crystal; space group; system; functional; remark; result
stannite Cu₂ZnGeTe₄; -; -; PBE0; -; calculated occupied-unoccupied gap 1.169 eV
Y₃TaO₇; Cmcm, orthorhombic; Hf-for-Ta substitution, 1 out of 4; DFT-HSE06; -; "calculated occupied-unoccupied gap 0.000 eV; largest local spin magnetic moment μ_spin 0.236 μB"
rutile GeO2; P42/mnm; Mo substituting for Ge, 1 in 8; mBEEF; -; calculated occupied-unoccupied gap 0.479 eV
Hg₄Zn₂Se₃Te₃; Pm, monoclinic; Au-for-Hg substitution (site 4 of 4), 1 out of 8; DFT-HSE06; -; calculated occupied-unoccupied gap 0.000 eV
HfZr₂SnSe₈; P-3m1, trigonal; Nb-for-Hf substitution, 1 out of 4; r²SCAN+D3(BJ); -; calculated occupied-unoccupied gap 0.000 eV
Ag₂CuAsO₄; P1, triclinic; Cl-for-O substitution (site 3 of 4), 1 out of 16; DFT-HSE06; -; "calculated occupied-unoccupied gap 1.530 eV; cell spin magnetic moment 1 μB; largest local spin magnetic moment μ_spin 0.771 μB"
Cd2Zn3Te5; R3m; neutral Cd-on-Te antisite (site 3 of 5), 40-atom cell; AM05; doubtful; calculated occupied-unoccupied gap 0.231 eV
Ti₂VO₆; P4₂/mnm, tetragonal; neutral Ti antisite on the vanadium site, cell size N_atoms = 36; DFT-HSE06; -; "calculated occupied-unoccupied gap 2.230 eV; cell spin magnetic moment 3 μB; largest local spin magnetic moment μ_spin 0.843 μB"
In₃SbTe₆; P2₁/m, monoclinic; Pb-for-Sb substitution, 1 out of 4; HSE06+D3(BJ); -; calculated occupied-unoccupied gap 0.000 eV
ordered ZrS₀.₄Se₁.₆; P-1, triclinic; Sb-for-S substitution, 1 out of 4; BEEF-vdW; -; calculated occupied-unoccupied gap 0.000 eV
La₂Ti₂SiO₉; C2/m, monoclinic; In-for-Ti substitution (site 1 of 2), 1 out of 4; r²SCANh; -; "calculated occupied-unoccupied gap 0.467 eV; largest local spin magnetic moment μ_spin 0.295 μB"
ordered Ta₀.₅Nb₀.₅P; Pc, monoclinic; O-for-P substitution (next to 1 Nb and 5 Ta), 1 out of 16; DFT-r2SCAN; -; calculated occupied-unoccupied gap 0.000 eV
In₆AlAs₆Sb; Cm, monoclinic; -; DFT (LDA); -; calculated occupied-unoccupied gap 0.000 eV
chalcopyrite magnesium silicon arsenide; I-42d, tetragonal; Mo-for-Mg substitution, 1 out of 10; optB88-vdW; -; calculated occupied-unoccupied gap 0.476 eV
MoCoGa; F-43m; Re substituting for Mo, 1 in 8; DFT-PBEsol; -; calculated occupied-unoccupied gap 0.000 eV
W₃MoSe₃Te₅; P3m1, trigonal; Sb-for-W substitution (next to 6 Se), 1 out of 9; optB88-vdW; -; calculated occupied-unoccupied gap 0.000 eV
Mg2Hg3Zn2SbTe6; P1; far pair; DFT-HSE06; -; calculated occupied-unoccupied gap 0.000 eV
In₃GaN₂As₂; Cm, monoclinic; -; DFT-r2SCAN; -; calculated occupied-unoccupied gap 0.000 eV
Al2SiO5; Pnnm; Ni substituting for Al (6-fold site), 1 in 8; TPSS; -; calculated occupied-unoccupied gap 1.136 eV
Cu3PSe4; I-42m; Ge substituting for P, 1 in 4; r²SCAN+D3(BJ)-ATM; -; calculated occupied-unoccupied gap 0.000 eV
YSc₃In₂N₆; P3m1, trigonal; S-for-N substitution (site 1 of 6), 1 out of 24; DFT-HSE06; -; calculated occupied-unoccupied gap 0.000 eV
Tl2CuAsO4; P21; neutral Tl vacancy (4-fold site), 32-atom cell; DD-RSH-CAM; -; "calculated occupied-unoccupied gap 1.994 eV; cell spin magnetic moment 1 μB; largest local spin magnetic moment μ_spin 0.676 μB"
In₈PAs₆Sb; Cm, monoclinic; Cd-for-In substitution (site 8 of 8), 1 out of 16; DFT-r2SCAN; -; calculated occupied-unoccupied gap 0.000 eV
Ca4IrO6; R-3c; Si substituting for O, 1 in 24; r²SCAN0; -; "calculated occupied-unoccupied gap 1.509 eV; cell spin magnetic moment 2 μB; largest local spin magnetic moment μ_spin 0.575 μB"